Q: What does scalar-relativistic MP2 give for a neutral Hf atom interacting with a neutral Tl atom in vacuum (lowest-energy electronic solution found, classical scattering integral over the repulsive part of the pair potential, energy as E_CM) (remark: not checked against measurements; less sure, as one determinant describes the pair poorly)?
A: The MTCS at 100 eV is 5.80 Å² and the MTCS at 300 eV is 3.77 Å².